{"formula": "clean (0001) surface of ruthenium", "case": "reaction Ru(PhEt)(Et-chd) → Ru(PhEt)* + Et-chd* (Ru(PhEt)(Et-chd) = (1-ethyl-1,4-cyclohexadiene)(ethylbenzene)ruthenium) at a full inhibitor layer of trimethoxy(propyl)silane (bound by Si(nPr)(OMe)3 → SiC6H15O3* + ½ H2; 1.9 per nm²), less one molecule per cell,, lateral cell area 1.57 nm², under 10 Pa of gas", "xc": "transition-state theory on rev-vdW-DF2//r²SCAN+rVV10", "remark": "not checked against measurements; a by-product's leaving isn't counted; an upper limit; with estimated vibrations", "log10 of the net rate per site in s⁻¹, ignoring competing reactions (150 °C)": 4.2, "log10 of the net rate per site in s⁻¹, ignoring competing reactions (250 °C)": 4.1, "log10 of the net rate per site in s⁻¹, ignoring competing reactions (350 °C)": 3.8}
{"formula": "clean TiN (100) facet", "case": "reaction C5H13O2Si* + H2 → C5H14O2Si + H* at a full inhibitor layer of trimethoxy(propyl)silane (bound by Si(nPr)(OMe)3 → SiC5H13O2* + CH3O*; 1.7 per nm²), lateral cell area 1.78 nm², under 10 Pa of gas", "xc": "transition-state theory on r²SCAN+rVV10", "remark": "this method missed its lab check on layers' densities and losses; a higher saddle may lie on the way", "log10 of the net rate per site in s⁻¹, ignoring competing reactions (150 °C)": -16.2, "log10 of the net rate per site in s⁻¹, ignoring competing reactions (250 °C)": -11.9, "log10 of the net rate per site in s⁻¹, ignoring competing reactions (350 °C)": -9.3, "log10 of the net rate per site in s⁻¹, ignoring competing reactions (450 °C)": -7.4}
{"formula": "non-crystalline Si₃N₄ with 4.3 surface NH₂ and 4.3 surface NH per square nanometer", "case": "reaction [C5H7O2]* + Hf(MeCp)2Me2 → Me* + [C5H7O2]Hf(MeCp)2Me (Hf(MeCp)2Me2 = dimethylbis(methylcyclopentadienyl)hafnium) at a full inhibitor layer of acetylacetone (enol) (bound by Hacac + NH2* → C5H7O2* + NH3; 3.4 per nm²), less one molecule per cell,, lateral cell area 1.16 nm², under 10 Pa of gas", "xc": "transition-state theory on r²SCAN+rVV10", "remark": "not checked against measurements; from a constrained structure, not a true saddle; its edge-sharing tetrahedra may be unusually reactive; one patch of a glass that a learned potential made; the final products' energy is unknown; the slab has a lower form; with estimated vibrations", "log10 of the net rate per site in s⁻¹, ignoring competing reactions (150 °C)": -42.9, "log10 of the net rate per site in s⁻¹, ignoring competing reactions (250 °C)": -35.3, "log10 of the net rate per site in s⁻¹, ignoring competing reactions (350 °C)": -30.2}
{"formula": "dried a-SiO₂ with strained, exposed Si sites and 1.4 free OH/nm²", "case": "reaction [C6H6N]* + Ru(tmm)(CO)3 → [C6H6N]Ru(tmm)(CO)2* + CO (Ru(tmm)(CO)3 = tricarbonyl(trimethylenemethane)ruthenium) at a full inhibitor layer of aniline (bound by aniline → C6H6N* + H*; 1.4 per nm²), lateral cell area 1.45 nm², under 10 Pa of gas", "xc": "transition-state theory on r²SCAN+rVV10", "remark": "not checked against measurements; an unconfirmed saddle; one patch of a glass that a learned potential made; the slab has a lower form; with estimated vibrations", "log10 of the net rate per site in s⁻¹, ignoring competing reactions (150 °C)": -16.1, "log10 of the net rate per site in s⁻¹, ignoring competing reactions (250 °C)": -13.2, "log10 of the net rate per site in s⁻¹, ignoring competing reactions (350 °C)": -11.3}
{"formula": "wurtzite CoO(0001) with 5.7 bridging OH per nm² (a model of native cobalt oxide)", "case": "reaction Mo(NMe2)4 → Mo(NMe2)3* + NMe2* (with further changes of bonds; Mo(NMe2)4 = tetrakis(dimethylamido)molybdenum), lateral cell area 1.40 nm², under 10 Pa of gas", "xc": "transition-state theory on optB88-vdW//r²SCAN+rVV10", "remark": "r2SCAN+rVV10 missed its lab check on sticking probabilities; an electron probably moves on adsorption; includes a rearrangement of the surface; other bonds change too; the product can fall back, so it assumes a further step that takes 1 s; this method nearly closes the oxide's gap; with estimated vibrations", "log10 of the net rate per site in s⁻¹, ignoring competing reactions (150 °C)": 4.2, "log10 of the net rate per site in s⁻¹, ignoring competing reactions (250 °C)": 4.1, "log10 of the net rate per site in s⁻¹, ignoring competing reactions (350 °C)": 3.8, "log10 of the net rate per site in s⁻¹, ignoring competing reactions (450 °C)": 2.3}
{"formula": "bare W(110)", "case": "reaction Hacac → acac* + H* (by O-H scission; Hacac = acetylacetone (enol)), 1.13 nm² cell, gas at 10 Pa", "xc": "transition-state theory on optB88-vdW//r²SCAN+rVV10", "remark": "r2SCAN+rVV10 missed its lab check on sticking probabilities; with estimated vibrations", "log10 of the net rate per site in s⁻¹, ignoring competing reactions (150 °C)": 4.3, "log10 of the net rate per site in s⁻¹, ignoring competing reactions (250 °C)": 4.4, "log10 of the net rate per site in s⁻¹, ignoring competing reactions (350 °C)": 4.3, "log10 of the net rate per site in s⁻¹, ignoring competing reactions (450 °C)": 4.3}
{"formula": "H/Si(100)-(2×1) at one H per dimer atom", "case": "reaction Si-H* + RuCpEt(CO)2 → Si-Et* + RuH(C5H5)(CO)2 (RuCpEt(CO)2 = dicarbonyl(cyclopentadienyl)(ethyl)ruthenium), lateral cell area 1.18 nm², under 10 Pa of gas", "xc": "transition-state theory on rev-vdW-DF2//r²SCAN+rVV10", "remark": "this method missed its lab check on sticking probabilities; a lower path may exist; with estimated vibrations", "log10 of the net rate per site in s⁻¹, ignoring competing reactions (150 °C)": -19.0, "log10 of the net rate per site in s⁻¹, ignoring competing reactions (250 °C)": -15.6, "log10 of the net rate per site in s⁻¹, ignoring competing reactions (350 °C)": -13.2, "log10 of the net rate per site in s⁻¹, ignoring competing reactions (450 °C)": -11.4}
{"formula": "hydroxylated m-ZrO₂(1̄11) with 4.5 bridging OH/nm²", "case": "reaction O-[C3H9Si]* + Zr(NMe2)4 → O-Zr(NMe2)3* + [C3H9Si]NMe2 (Zr(NMe2)4 = tetrakis(dimethylamido)zirconium) at a full inhibitor layer of (dimethylamino)trimethylsilane (bound by SiMe3(NMe2) + H* → SiC3H9* + C2H7N; 3.0 per nm²), less one molecule per cell,, lateral cell area 1.33 nm², under 10 Pa of gas", "xc": "transition-state theory on rev-vdW-DF2//r²SCAN+rVV10", "remark": "not checked against measurements; from a constrained structure, not a true saddle; the top may be a constrained point on the way into the layer; with estimated vibrations", "log10 of the net rate per site in s⁻¹, ignoring competing reactions (150 °C)": -15.0, "log10 of the net rate per site in s⁻¹, ignoring competing reactions (250 °C)": -13.3, "log10 of the net rate per site in s⁻¹, ignoring competing reactions (350 °C)": -12.2}
{"formula": "clean (111) surface of platinum", "case": "reaction Hf(NMe2)4 → C8H23HfN4* + H* (by C-H scission; Hf(NMe2)4 = tetrakis(dimethylamido)hafnium) at a full inhibitor layer of ethanol (bound by EtOH → C2H5O* + ½ H2; 4.2 per nm²), less one molecule per cell,, lateral cell area 1.67 nm², under 10 Pa of gas", "xc": "transition-state theory on rev-vdW-DF2//r²SCAN+rVV10", "remark": "not checked against measurements; assumes that the H is carried off; from a constrained structure, not a true saddle; with estimated vibrations", "log10 of the net rate per site in s⁻¹, ignoring competing reactions (150 °C)": 4.1, "log10 of the net rate per site in s⁻¹, ignoring competing reactions (250 °C)": 4.1, "log10 of the net rate per site in s⁻¹, ignoring competing reactions (350 °C)": 4.0}
{"formula": "amorphous MoO3 with 4.1 OH per nm² (a model of molybdenum's native oxide), carrying the product of O-H* + MoO2Cl2 → O-MoO2Cl* + HCl", "case": "reaction MoO2Cl* + H2 → MoHO2* + HCl, lateral cell area 1.46 nm², under 10 Pa of gas", "xc": "transition-state theory on optB88-vdW//r²SCAN+rVV10", "remark": "not checked against measurements; an approximate top, which may be no true saddle; one patch of a glass that a learned potential made; the precursor's own reaction is doubtful; with estimated vibrations", "log10 of the net rate per site in s⁻¹, ignoring competing reactions (150 °C)": -12.7, "log10 of the net rate per site in s⁻¹, ignoring competing reactions (250 °C)": -9.7, "log10 of the net rate per site in s⁻¹, ignoring competing reactions (350 °C)": -7.7, "log10 of the net rate per site in s⁻¹, ignoring competing reactions (450 °C)": -6.3}
{"formula": "amorphous TiO2 with 4.1 OH per nm²", "case": "reaction O-H* + Hf(OtBu)4 → O-Hf(OtBu)3* + tBuOH (Hf(OtBu)4 = tetrakis(tert-butoxo)hafnium), 1.46 nm² cell, gas at 10 Pa", "xc": "transition-state theory on HSE06-D3(BJ)//r²SCAN+rVV10", "remark": "r2SCAN+rVV10 missed its lab check on sticking probabilities; an upper limit; crowded by its periodic images; no saddle was found; one patch of a glass that a learned potential made; the path is probably at a poor site", "log10 of the net rate per site in s⁻¹, ignoring competing reactions (150 °C)": 3.6, "log10 of the net rate per site in s⁻¹, ignoring competing reactions (250 °C)": 4.0, "log10 of the net rate per site in s⁻¹, ignoring competing reactions (350 °C)": 4.0, "log10 of the net rate per site in s⁻¹, ignoring competing reactions (450 °C)": 4.0}
{"formula": "amorphous HfO2 with 6.7 OH per nm²", "case": "reaction O-H* + HfI4 → O-HfI3* + HI at a full inhibitor layer of bis(dimethylamino)dimethylsilane (bound by SiMe2(NMe2)2 + H* → SiC4H12N* + C2H7N; 1.7 per nm²), less one molecule per cell,, 1.19 nm² cell, gas at 10 Pa", "xc": "transition-state theory on HSE06-D3(BJ)//r²SCAN+rVV10", "remark": "not checked against measurements; from a constrained structure, not a true saddle; one patch of a glass that a learned potential made; other bonds change too; the top may be a constrained point on the way into the layer; with estimated vibrations", "log10 of the net rate per site in s⁻¹, ignoring competing reactions (150 °C)": 4.0, "log10 of the net rate per site in s⁻¹, ignoring competing reactions (250 °C)": 3.9, "log10 of the net rate per site in s⁻¹, ignoring competing reactions (350 °C)": 3.9}
{"formula": "amorphous Ta₂O₅ with 4.7 OH/nm²", "case": "reaction O-H* + Mo(C6H6)2 → O-Mo(C6H6)(C6H6·H)*, lateral cell area 1.27 nm², under 10 Pa of gas", "xc": "transition-state theory on rev-vdW-DF2//r²SCAN+rVV10", "remark": "this method missed its lab check on sticking probabilities; a lower path may exist; a structure isn't fully relaxed; one patch of a glass that a learned potential made; the product can fall back, so it assumes a further step that takes 1 s; the slab has a lower form", "log10 of the net rate per site in s⁻¹, ignoring competing reactions (150 °C)": -3.9, "log10 of the net rate per site in s⁻¹, ignoring competing reactions (250 °C)": -5.4, "log10 of the net rate per site in s⁻¹, ignoring competing reactions (350 °C)": -6.8, "log10 of the net rate per site in s⁻¹, ignoring competing reactions (450 °C)": -7.7}
{"formula": "a-WO₃ with 4.1 OH/nm² (W native oxide model)", "case": "reaction O-H* + MoCl5 → O-MoCl4* + HCl at a full inhibitor layer of (dimethylamino)trimethylsilane (bound by SiMe3(NMe2) + H* → SiC3H9* + C2H7N; 2.7 per nm²), less one molecule per cell,, lateral cell area 1.46 nm², under 10 Pa of gas", "xc": "transition-state theory on optB88-vdW//r²SCAN+rVV10", "remark": "not checked against measurements; a product has no bond to the surface, and might desorb; a surface atom is drawn up, over an unknown barrier; from a constrained structure, not a true saddle; may be too low, as electrons probably enter the slab's coarsely sampled conduction band; one patch of a glass that a learned potential made; with estimated vibrations", "log10 of the net rate per site in s⁻¹, ignoring competing reactions (250 °C)": -5.8, "log10 of the net rate per site in s⁻¹, ignoring competing reactions (400 °C)": -4.6, "log10 of the net rate per site in s⁻¹, ignoring competing reactions (550 °C)": -3.8}
{"formula": "clean (110) surface of molybdenum", "case": "reaction Mo(NtBu)2(NMe2)2 → Mo(NtBu)2(NMe2)* + NMe2* (Mo(NtBu)2(NMe2)2 = bis(tert-butylimido)bis(dimethylamido)molybdenum) at a full inhibitor layer of aniline (bound by aniline → C6H6N* + ½ H2; 2.6 per nm²), less one molecule per cell,, lateral cell area 1.54 nm², under 10 Pa of gas", "xc": "transition-state theory on rev-vdW-DF2//r²SCAN+rVV10", "remark": "not checked against measurements; a product has no bond to the surface, and might desorb; an unconfirmed saddle; the product can fall back, so it assumes a further step that takes 1 s; with estimated vibrations", "log10 of the net rate per site in s⁻¹, ignoring competing reactions (150 °C)": -8.5, "log10 of the net rate per site in s⁻¹, ignoring competing reactions (250 °C)": -10.6, "log10 of the net rate per site in s⁻¹, ignoring competing reactions (350 °C)": -12.0}
{"formula": "clean (111) surface of copper", "case": "reaction HfCp(NMe2)3 → Hf(C5H5)(NMe2)2* + NMe2* (HfCp(NMe2)3 = (cyclopentadienyl)tris(dimethylamido)hafnium) at a full inhibitor layer of butylamine (bound by BuNH2 → C4H10N* + ½ H2; 6.1 per nm²), lateral cell area 1.48 nm², under 10 Pa of gas", "xc": "transition-state theory on r²SCAN+rVV10", "remark": "not checked against measurements; a surface atom is drawn up, over an unknown barrier; an inhibitor lifts off the surface, over an unknown barrier; from a constrained structure, not a true saddle; includes a rearrangement of the surface; the final products' energy is unknown; with estimated vibrations", "log10 of the net rate per site in s⁻¹, ignoring competing reactions (150 °C)": -37.1, "log10 of the net rate per site in s⁻¹, ignoring competing reactions (250 °C)": -31.1, "log10 of the net rate per site in s⁻¹, ignoring competing reactions (350 °C)": -27.0}